Calculated properties

We ran r²SCAN shifted to the HSE06 gap on Be2SnSiAs4 [I-4, tetragonal] and found that its long-wavelength refractive index is 3.20, its ε_inf is 10.2, its refractive index at 589 nm is 3.68, its long-wavelength Δn is 0.087, its 589 nm birefringence is 0.139 and its photon energy hν at the 1 per micron onset of direct absorption is 1.99 eV. We ran DFT-r2SCAN on SnNbF6 [C2/m, monoclinic] and found that its paramagnetic Curie–Weiss temperature is 1.5 K. When GeSi2As4 [I-42m] is calculated with DFT-r2SCAN, the elastic stiffness C11 is 96.4 GPa, the elastic stiffness C12 is 46.4 GPa, the elastic stiffness C13 is 34.7 GPa, the elastic stiffness C33 is 96.7 GPa, the elastic stiffness C44 is 44.6 GPa and the elastic stiffness C66 is 56.2 GPa. We ran DFT-r2SCAN on Ag2ScTi2S6 [P-31m, trigonal] and found that its atomic volume is 19.4 Å³/atom. We ran DFT-r2SCAN on Mg3AgGa4 [Immm] and found that its bare plasma frequency ωpl is 7.24 eV, its root-mean-square Fermi velocity is 11.2 ×10⁵ m/s, its λ × ρ0 is 11.3 ×10⁻¹⁶ Ω m², its lowest plasma frequency ωp is 5.05 eV, its highest plasma frequency ωp in any direction is 8.17 eV and its resistivity scaling figure of merit ρλ for the best axis is 9.11 ×10⁻¹⁶ Ω m². When La2AlP3 [C2/c, monoclinic] is calculated with r²SCAN shifted to the HSE06 gap, the computed energy difference ΔE (absorption onset minus band gap) is 0.39 eV, the photon energy hν at the 10 per micron onset of direct absorption is 1.79 eV, the direct-transition absorption coefficient α(589 nm) is 21 per μm and the photovoltaic efficiency limit of a 0.5 μm film from direct optical transitions is 22.4 %. When C2H6Br2S [P2_1/c, monoclinic] is calculated with r²SCAN+rVV10, the energy spacing of the two uppermost valence bands is 0.00 eV. We ran DFT-r2SCAN on MnNi2Zn [Fm-3m, cubic] and found that its fractional change in magnetic moment per fractional change in volume is 0.42 and its bulk modulus of elasticity is 162 GPa.